Simulation summary

RuNi7 [Fm-3m], Pt substituting for Ru, 1 in 4 by r2SCAN => DOS within ~0.4 eV of EF 1.123 states/eV per atom, spin polarisation in the vicinity of the Fermi level -64.86 %, total magnetization of the cell 26.84 μ_B, maximum spin magnetic moment on a single atom 1.475 μ_B
Ba3ScTi2O9 [P-3m1], neutral Ba vacancy (site 1 of 2), 30-atom cell by vdW-DF2 (remark: doubtful: a missing or small moment may come from starting with too little spin, or none) => DOS within ~0.4 eV of EF 0.663 states/eV per atom, total magnetization of the cell 0.004 μ_B, maximum spin magnetic moment on a single atom 0.001 μ_B
Pt5NiGe3 [Cm, monoclinic], neutral antisite Ge on the Pt sublattice (GePt) (site 3 of 3), 27 atoms/cell by r2SCAN => DOS within ~0.4 eV of EF 0.274 states/eV per atom
Zr3PtN [Cmcm, orthorhombic] by PBEsol => DOS within ~0.4 eV of EF 0.573 states/eV per atom
CaPd2Sn [P63/mmc, hexagonal], Ge incorporated on the Sn sublattice (GeSn), 1 in every 8 substituted by rev-vdW-DF2 => DOS within ~0.4 eV of EF 0.504 states/eV per atom
SnNbVS6 [P3m1, trigonal], P incorporated on the S sublattice (P_S) (site 5 of 6), with 4.17% phosphorus by r2SCAN+rVV10 (remark: doubtful: the cells may differ in a second way, such as a distortion that only some of them made, so their differences needn't come from the stated change) => DOS within ~0.4 eV of EF 0.338 states/eV per atom, spin polarisation in the vicinity of the Fermi level 36.00 %, total magnetization of the cell 3.325 μ_B, maximum spin magnetic moment on a single atom 1.363 μ_B
AgSn2Sb3 [Cc, monoclinic], Si incorporated on the Sn sublattice (SiSn) (site 2 of 2), 1 in every 12 substituted by r2SCAN => DOS within ~0.4 eV of EF 0.141 states/eV per atom
Mg4Au2Zn [R-3m], Sn substituting for Zn, 1 in 7 by LDA => DOS within ~0.4 eV of EF 0.302 states/eV per atom
Hf3NbAl2C2 [P3m1, trigonal] by HISS => DOS within ~0.4 eV of EF 0.236 states/eV per atom
TiCuAl [Amm2, orthorhombic], Li incorporated on the Cu sublattice (LiCu) (site 2 of 3), 1 in every 12 substituted by PBEsol => DOS within ~0.4 eV of EF 0.829 states/eV per atom, spin polarisation in the vicinity of the Fermi level -3.53 %, total magnetization of the cell 11.34 μ_B, maximum spin magnetic moment on a single atom 0.898 μ_B
Hf5Te4 [I4/m, tetragonal], In incorporated on the Hf sublattice (InHf) (13-fold site), 1 in every 15 substituted by vdW-DF-cx => DOS within ~0.4 eV of EF 0.554 states/eV per atom
Sc5Si3 [P63/mcm] by HSE06 => DOS within ~0.4 eV of EF 0.444 states/eV per atom